Calculated properties

In3PAs2 (I-4m2, #119), (100) surface, 8.5 Å thick layer by r2SCAN => surface energy σ 0.61 J m-2
CaCuZnAl (R3m, #160), (11-20) surface, 8.5 Å thick layer by HSE06 (remark: doubtful: it includes the strain energy of another functional's geometry) => surface energy σ 1.05 J m-2
CuH (P63mc), (11-20) surface, 7.1 Å film by rSCAN (remark: doubtful: it includes the strain energy of another functional's geometry) => surface energy σ 0.51 J m-2
AuO (C2/c, #15), (001) surface, 5.1 Å thick layer by PBEsol => surface energy σ 1.03 J m-2
Mn4Al3 (I4/mmm, #139), (001) surface, 10.4 Å thick layer by PET-OMat-S (machine-learned potential) => surface energy σ 0.87 J m-2
CaMgS2 (Cmcm, #63), (001) surface, 10.9 Å thick layer by HSE06 => surface energy σ 0.30 J m-2
TiMo2Ga2 (P4/mbm, #127), (100) surface, 10.0 Å thick layer by r2SCAN => surface energy σ 2.76 J m-2
PtPdNi2 (R-3m), (11-20) surface, 6.6 Å film by PBEsol => surface energy σ 2.15 J m-2